First-principles data

ZrCuAl (space group P-62m), (10-10) surface, 17.0 Å film by PET-OMat-S (machine-learned potential) => surface energy σ 1.9 J m-2